HSE06 predicts that trirutile LiFe2F6 [#102] (temperature: 300) (remark: without scattering by spins) has a BTE-calculated κ_latt in the direction of easiest heat flow at room temperature (DFT-HSE06) of 2.84 W/m-K, a κL,avg (300 K, isotopically pure, BTE, HSE06) of 2.58 W/m-K, a κL along a at room temperature (HSE06, BTE) of 2.84 W/m-K, a κph,b (300 K, HSE06 BTE) of 2.84 W/m-K and a lattice thermal conductivity along the c axis at room temperature (BTE, HSE06) of 2.05 W/m-K.
HSE06 predicts that Ti3GeO8 [#10] (temperature: 300, grain: 20) has a BTE-calculated κ_latt in the direction of easiest heat flow at room temperature (DFT-HSE06) of 8.32 W/m-K, a κL,avg (300 K, isotopically pure, BTE, HSE06) of 5.65 W/m-K, a relative weight of the four-phonon channel in the scattering of phonons that carry heat, from HSE06-based Boltzmann transport at room temperature of 17.3 %, a Λ50 at room temperature (phonon BTE, HSE06) of 6.5 nm, a κL along a at room temperature (HSE06, BTE) of 3.94 W/m-K and a κph,b (300 K, HSE06 BTE) of 8.32 W/m-K.
HSE06 predicts that AgCuIn2Te2Se2 [#5] (temperature: 300) has a BTE-calculated κ_latt in the direction of easiest heat flow at room temperature (DFT-HSE06) of 2.73 W/m-K, a κL,avg (300 K, isotopically pure, BTE, HSE06) of 2.49 W/m-K, a relative weight of the four-phonon channel in the scattering of phonons that carry heat, from HSE06-based Boltzmann transport at room temperature of 20.6 %, a Λ50 at room temperature (phonon BTE, HSE06) of 146.8 nm, a κL along a at room temperature (HSE06, BTE) of 2.37 W/m-K and a κph,b (300 K, HSE06 BTE) of 2.36 W/m-K.
HSE06 predicts that MgCdGe2P4 [#82] has a BTE-calculated κ_latt in the direction of easiest heat flow at room temperature (DFT-HSE06) of 14.91 W/m-K.
HSE06 gives hexagonal perovskite Ba5Nb4O15 (temperature: 300) a BTE-calculated κ_latt in the direction of easiest heat flow at room temperature (DFT-HSE06) of 2.34 W/m-K, a κL,avg (300 K, isotopically pure, BTE, HSE06) of 2.07 W/m-K, a relative weight of the four-phonon channel in the scattering of phonons that carry heat, from HSE06-based Boltzmann transport at room temperature of 10.8 %, a Λ50 at room temperature (phonon BTE, HSE06) of 11.0 nm, a κL along a at room temperature (HSE06, BTE) of 2.34 W/m-K and a κph,b (300 K, HSE06 BTE) of 2.34 W/m-K.
HSE06 gives Pr3TbO6 [R-3] a BTE-calculated κ_latt in the direction of easiest heat flow at room temperature (DFT-HSE06) of 9.34 W/m-K.
HSE06 gives CuIn2PS2 [#119] (temperature: 300) a BTE-calculated κ_latt in the direction of easiest heat flow at room temperature (DFT-HSE06) of 8.94 W/m-K, a κL,avg (300 K, isotopically pure, BTE, HSE06) of 8.42 W/m-K, a relative weight of the four-phonon channel in the scattering of phonons that carry heat, from HSE06-based Boltzmann transport at room temperature of 20.3 %, a Λ50 at room temperature (phonon BTE, HSE06) of 228.6 nm, a κL along a at room temperature (HSE06, BTE) of 8.94 W/m-K and a κph,b (300 K, HSE06 BTE) of 8.94 W/m-K.
HSE06 gives Mg2CdZnSe4 [#121] (temperature: 300) a BTE-calculated κ_latt in the direction of easiest heat flow at room temperature (DFT-HSE06) of 8.47 W/m-K, a κL,avg (300 K, isotopically pure, BTE, HSE06) of 8.23 W/m-K, a relative weight of the four-phonon channel in the scattering of phonons that carry heat, from HSE06-based Boltzmann transport at room temperature of 15.6 %, a Λ50 at room temperature (phonon BTE, HSE06) of 115.6 nm, a κL along a at room temperature (HSE06, BTE) of 8.47 W/m-K and a κph,b (300 K, HSE06 BTE) of 8.47 W/m-K.
HSE06 gives corundum-type Mg4Ta2O9 [P-3c1] (temperature: 300) a BTE-calculated κ_latt in the direction of easiest heat flow at room temperature (DFT-HSE06) of 7.93 W/m-K, a κL,avg (300 K, isotopically pure, BTE, HSE06) of 7.26 W/m-K, a relative weight of the four-phonon channel in the scattering of phonons that carry heat, from HSE06-based Boltzmann transport at room temperature of 3.5 %, a Λ50 at room temperature (phonon BTE, HSE06) of 57.5 nm, a κL along a at room temperature (HSE06, BTE) of 6.86 W/m-K and a κph,b (300 K, HSE06 BTE) of 6.86 W/m-K.
HSE06 gives Hg2CdS3 [#9] (temperature: 300) a BTE-calculated κ_latt in the direction of easiest heat flow at room temperature (DFT-HSE06) of 1.26 W/m-K, a κL,avg (300 K, isotopically pure, BTE, HSE06) of 1.19 W/m-K, a relative weight of the four-phonon channel in the scattering of phonons that carry heat, from HSE06-based Boltzmann transport at room temperature of 29.3 %, a Λ50 at room temperature (phonon BTE, HSE06) of 46.5 nm, a κL along a at room temperature (HSE06, BTE) of 1.22 W/m-K and a κph,b (300 K, HSE06 BTE) of 1.08 W/m-K.
HSE06+D3 gives MoTeS [#164] (temperature: 300) a BTE-calculated κ_latt in the direction of easiest heat flow at room temperature (DFT-HSE06) of 47.06 W/m-K, a κL,avg (300 K, isotopically pure, BTE, HSE06) of 37.01 W/m-K, a relative weight of the four-phonon channel in the scattering of phonons that carry heat, from HSE06-based Boltzmann transport at room temperature of 2.0 %, a Λ50 at room temperature (phonon BTE, HSE06) of 127.5 nm, a κL along a at room temperature (HSE06, BTE) of 47.06 W/m-K and a κph,b (300 K, HSE06 BTE) of 47.06 W/m-K.
HSE06 predicts that magnesium zirconate (MgZrO3) [#148] (temperature: 300, grain: 20) has a BTE-calculated κ_latt in the direction of easiest heat flow at room temperature (DFT-HSE06) of 8.78 W/m-K, a κL,avg (300 K, isotopically pure, BTE, HSE06) of 8.75 W/m-K, a relative weight of the four-phonon channel in the scattering of phonons that carry heat, from HSE06-based Boltzmann transport at room temperature of 5.0 %, a Λ50 at room temperature (phonon BTE, HSE06) of 57.5 nm, a κL along a at room temperature (HSE06, BTE) of 8.56 W/m-K and a κph,b (300 K, HSE06 BTE) of 8.56 W/m-K.
HSE06 predicts that AgInTeS [#24] has a BTE-calculated κ_latt in the direction of easiest heat flow at room temperature (DFT-HSE06) of 0.94 W/m-K.
HSE06+D3 gives SiNCl [#29] (temperature: 300) a BTE-calculated κ_latt in the direction of easiest heat flow at room temperature (DFT-HSE06) of 22.09 W/m-K, a κL,avg (300 K, isotopically pure, BTE, HSE06) of 14.49 W/m-K, a relative weight of the four-phonon channel in the scattering of phonons that carry heat, from HSE06-based Boltzmann transport at room temperature of 10.7 %, a Λ50 at room temperature (phonon BTE, HSE06) of 21.9 nm, a κL along a at room temperature (HSE06, BTE) of 17.67 W/m-K and a κph,b (300 K, HSE06 BTE) of 1.15 W/m-K.
HSE06 gives cadmium pyroborate (Cd2B2O5) [#2] (temperature: 300) a BTE-calculated κ_latt in the direction of easiest heat flow at room temperature (DFT-HSE06) of 2.93 W/m-K, a κL,avg (300 K, isotopically pure, BTE, HSE06) of 2.41 W/m-K, a relative weight of the four-phonon channel in the scattering of phonons that carry heat, from HSE06-based Boltzmann transport at room temperature of 17.6 %, a Λ50 at room temperature (phonon BTE, HSE06) of 19.6 nm, a κL along a at room temperature (HSE06, BTE) of 2.69 W/m-K and a κph,b (300 K, HSE06 BTE) of 2.17 W/m-K.
HSE06 gives InGeO3 [P-31m] a BTE-calculated κ_latt in the direction of easiest heat flow at room temperature (DFT-HSE06) of 22.07 W/m-K.
HSE06 predicts that Dy2O2(CN2) [#164] has a BTE-calculated κ_latt in the direction of easiest heat flow at room temperature (DFT-HSE06) of 9.76 W/m-K.
HSE06 gives SrCu2O3 [#65] (temperature: 300) (remark: without scattering by spins) a BTE-calculated κ_latt in the direction of easiest heat flow at room temperature (DFT-HSE06) of 10.95 W/m-K, a κL,avg (300 K, isotopically pure, BTE, HSE06) of 7.87 W/m-K, a κL along a at room temperature (HSE06, BTE) of 10.95 W/m-K, a κph,b (300 K, HSE06 BTE) of 8.25 W/m-K and a lattice thermal conductivity along the c axis at room temperature (BTE, HSE06) of 4.27 W/m-K.
HSE06 gives α-BaZn2As2 [#62] a BTE-calculated κ_latt in the direction of easiest heat flow at room temperature (DFT-HSE06) of 2.79 W/m-K and a HSE06 lattice thermal conductivity for 50 nm grains normalized to the bulk value at room temperature of 64.5 %.
HSE06 predicts that CaNdYBeO5 [#33] (temperature: 300) has a BTE-calculated κ_latt in the direction of easiest heat flow at room temperature (DFT-HSE06) of 3.91 W/m-K, a κL,avg (300 K, isotopically pure, BTE, HSE06) of 3.64 W/m-K, a relative weight of the four-phonon channel in the scattering of phonons that carry heat, from HSE06-based Boltzmann transport at room temperature of 4.7 %, a Λ50 at room temperature (phonon BTE, HSE06) of 30.8 nm, a κL along a at room temperature (HSE06, BTE) of 3.76 W/m-K and a κph,b (300 K, HSE06 BTE) of 3.15 W/m-K.
HSE06 gives CuInAl4S8 [#160] a BTE-calculated κ_latt in the direction of easiest heat flow at room temperature (DFT-HSE06) of 4.99 W/m-K.
HSE06 predicts that SrMg2Bi2 [#164] (temperature: 300) has a BTE-calculated κ_latt in the direction of easiest heat flow at room temperature (DFT-HSE06) of 4.75 W/m-K, a κL,avg (300 K, isotopically pure, BTE, HSE06) of 4.71 W/m-K, a relative weight of the four-phonon channel in the scattering of phonons that carry heat, from HSE06-based Boltzmann transport at room temperature of 12.6 %, a Λ50 at room temperature (phonon BTE, HSE06) of 33.9 nm, a κL along a at room temperature (HSE06, BTE) of 4.75 W/m-K and a κph,b (300 K, HSE06 BTE) of 4.75 W/m-K.
HSE06 gives Sr3As4 [#43] a BTE-calculated κ_latt in the direction of easiest heat flow at room temperature (DFT-HSE06) of 1.56 W/m-K.
HSE06 predicts that AgMg2GaS4 [#121] (temperature: 300) has a BTE-calculated κ_latt in the direction of easiest heat flow at room temperature (DFT-HSE06) of 3.80 W/m-K, a κL,avg (300 K, isotopically pure, BTE, HSE06) of 3.71 W/m-K, a relative weight of the four-phonon channel in the scattering of phonons that carry heat, from HSE06-based Boltzmann transport at room temperature of 20.3 %, a Λ50 at room temperature (phonon BTE, HSE06) of 56.2 nm, a κL along a at room temperature (HSE06, BTE) of 3.80 W/m-K and a κph,b (300 K, HSE06 BTE) of 3.80 W/m-K.